DFT results

Compound, Space group, Theory, Result
Li2CuF4, "P4_122, tetragonal", r2SCAN+U, Cu 3d orbital occupancy per atom 9.1; occupied Cu 3d band center relative to the valence band maximum -2.63 eV; F 2p orbital occupancy per atom 5.8; occupied F 2p band center relative to the valence band maximum -2.78 eV
TlAg5Te4, Immm, r2SCAN+rVV10, Tl 6s orbital occupancy per atom 1.8; occupied Tl 6s band center relative to the Fermi level -5.22 eV; Tl 6p orbital occupancy per atom 1.4; Ag 4d orbital occupancy per atom 9.9; occupied Ag 4d band center relative to the Fermi level -4.27 eV; Te 5s orbital occupancy per atom 1.8
Ti3ZnN, Cmcm, r2SCAN meta-GGA, Ti 3d orbital occupancy per atom 2.9; occupied Ti 3d band center relative to the Fermi level -1.81 eV; Zn 3d orbital occupancy per atom 9.9; occupied Zn 3d band center relative to the Fermi level -7.21 eV; N 2p orbital occupancy per atom 4.2; occupied N 2p band center relative to the Fermi level -5.28 eV
TiV2Ir9, P4/mmm, r2SCAN meta-GGA, Ti 3d orbital occupancy per atom 2.8; occupied Ti 3d band center relative to the Fermi level -2.82 eV; V 3d orbital occupancy per atom 3.8; occupied V 3d band center relative to the Fermi level -2.67 eV; Ir 5d orbital occupancy per atom 7.9; occupied Ir 5d band center relative to the Fermi level -3.64 eV
V4W3Ru, "Pmmm, orthorhombic", r2SCAN meta-GGA, V 3d orbital occupancy per atom 3.9; occupied V 3d band center relative to the Fermi level -2.01 eV; W 5d orbital occupancy per atom 5.1; occupied W 5d band center relative to the Fermi level -2.43 eV; Ru 4d orbital occupancy per atom 7.3; occupied Ru 4d band center relative to the Fermi level -3.20 eV
YPt2In5, Immm, r2SCAN meta-GGA, In 5p orbital occupancy per atom 2.1; occupied In 5p band center relative to the Fermi level -3.83 eV
Hf6RuZn5, Cmmm, r2SCAN meta-GGA, Hf 5d orbital occupancy per atom 3.4; occupied Hf 5d band center relative to the Fermi level -2.31 eV; Ru 4d orbital occupancy per atom 7.3; occupied Ru 4d band center relative to the Fermi level -3.00 eV; Zn 3d orbital occupancy per atom 9.9; occupied Zn 3d band center relative to the Fermi level -7.63 eV
Rb3AmP2S8, P21, r2SCAN+rVV10, Rb 4p orbital occupancy per atom 6.0; occupied Rb 4p band center relative to the valence band maximum -10.34 eV; Am 6d orbital occupancy per atom 1.9; Am 5f orbital occupancy per atom 6.3; occupied Am 5f band center relative to the valence band maximum -0.81 eV; P 3p orbital occupancy per atom 2.8
Sn4GeSe6, "Cc, monoclinic", r2SCAN+rVV10, Sn 5s orbital occupancy per atom 1.9; occupied Sn 5s band center relative to the valence band maximum -5.92 eV; Sn 5p orbital occupancy per atom 1.8; Ge 4s orbital occupancy per atom 1.3; occupied Ge 4s band center relative to the valence band maximum -10.33 eV; Ge 4p orbital occupancy per atom 2.3
Sc2Pd3Zn4, C2/m, r2SCAN meta-GGA, Sc 3d orbital occupancy per atom 2.1; occupied Sc 3d band center relative to the Fermi level -2.46 eV; Pd 4d orbital occupancy per atom 9.4; occupied Pd 4d band center relative to the Fermi level -3.53 eV; Zn 3d orbital occupancy per atom 10; occupied Zn 3d band center relative to the Fermi level -7.63 eV
Mn2NiSb6, "P-31m, trigonal", r2SCAN meta-GGA, Sb 5p orbital occupancy per atom 3.4; occupied Sb 5p band center relative to the Fermi level -3.03 eV
Ce2Ni5Zn2, "R-3m, rhombohedral", r2SCAN meta-GGA, Ce 5d orbital occupancy per atom 2.9; occupied Ce 5d band center relative to the Fermi level -2.71 eV; Ce 4f orbital occupancy per atom 1.1; occupied Ce 4f band center relative to the Fermi level -0.87 eV; Ni 3d orbital occupancy per atom 8.9; occupied Ni 3d band center relative to the Fermi level -2.03 eV